Computed values

Nb3CN2 in P-6m2, #187 by PBE (remark: without LO-TO splitting) => highest zone-center phonon 653 cm⁻¹
beta-Sn3N4 in P63/m by PBEsol (remark: without LO-TO splitting) => highest zone-center phonon 770 cm⁻¹
PdNiSi2 in P2_1/m, #11 by PET-OMat-S (machine-learned potential) (remark: without LO-TO splitting) => highest zone-center phonon 374 cm⁻¹
Ru3Rh in Pmmn, #59 by SevenNet-l3i5 (machine-learned potential) (remark: without LO-TO splitting) => highest zone-center phonon 230 cm⁻¹
SnSi2Ge3 in P3m1, #156 by PET-OMat-S (machine-learned potential) (remark: without LO-TO splitting) => highest zone-center phonon 377 cm⁻¹
CoPdGeSi in P2_1, #4 by MACE-MPA-0 (machine-learned potential) (remark: without LO-TO splitting) => highest zone-center phonon 384 cm⁻¹
InGa5P6 in Cm, #8 by PBEsol (remark: without LO-TO splitting) => highest zone-center phonon 385 cm⁻¹
TaNbAsP in Imm2 by SevenNet-l3i5 (machine-learned potential) (remark: without LO-TO splitting) => highest zone-center phonon 336 cm⁻¹
TaNb3O8 in Cmmm by MACE-MPA-0 (machine-learned potential) (remark: without LO-TO splitting) => highest zone-center phonon 628 cm⁻¹
Mg3ZnIn2 in P-62m by PET-MAD-S 1.6 (machine-learned potential) (remark: without LO-TO splitting) => highest zone-center phonon 245 cm⁻¹
TiCuAl4 in Amm2 by EAM (force field) (remark: without LO-TO splitting) => highest zone-center phonon 297 cm⁻¹
ZrNb2 in Fmmm, #69 by PBE (remark: without LO-TO splitting) => highest zone-center phonon 190 cm⁻¹
CuIn4 in Ccce, #68 by PET-MAD-S 1.6 (machine-learned potential) (remark: without LO-TO splitting) => highest zone-center phonon 182 cm⁻¹
FeCo2Ni in I-4m2, #119 by PET-OMat-S (machine-learned potential) (remark: without LO-TO splitting) => highest zone-center phonon 271 cm⁻¹
WMoSe3Te in C2/m, #12 by MACE-MPA-0+D3(BJ) (machine-learned potential) (remark: without LO-TO splitting) => highest zone-center phonon 303 cm⁻¹
AuCu2Al in Pmmm by MACE-MPA-0 (machine-learned potential) (remark: without LO-TO splitting) => highest zone-center phonon 253 cm⁻¹